formula, space group, case, expt., theory, remark, theoretical band gap [eV]
Co₂Be₂H, "P4/mmm, tetragonal", -, -, r2SCAN, -, 0.00
CsFeMoO₅, "Cmcm, orthorhombic", -, -, HSE06, -, 2.75
CsMgBe₃F₉, "P6̄c2, hexagonal", -, -, HSE06, -, 9.53
Cu5FeGa2Rh4O13, P-6m2, -, -, r2SCAN+U, -, 0.70
CoFeO₃, "R3̄, rhombohedral", -, -, HSE06, -, 3.34
Hf₂₂In₁₃Ga₇, "I4mm, tetragonal", -, -, r2SCAN, -, 0.00
Rb3NbTe4, I-43m, -, -, HSE06, -, 1.74
HfNbSi₂, "P2₁/c, monoclinic", no spin, -, r2SCAN, -, 0.00
AlN, "P4₂/mnm, tetragonal", -, "AlN (2H, P63mc): band gap = 6.2 eV (300 K)", r2SCAN, -, 4.48
NdYSc₂O₆, "Pmn2₁, orthorhombic", -, -, r2SCAN, 4f levels left out, 5.00
Ca₃SnO₄, "P2₁/c, monoclinic", -, -, r2SCAN, -, 2.81
Zr3Be3Si2B, P-62m, -, -, r2SCAN, -, 0.00
CuWO₃, "Cm, monoclinic", -, -, r2SCAN, -, 0.00
Cu3In2O6, C2/m, -, -, HSE06, -, 2.74
Li₃AlF₆, "R3, rhombohedral", -, -, GW (G0W0 from r2SCAN), -, 14.33
AuGaZrO₄, "C2/c, monoclinic", -, -, r2SCAN, -, 1.43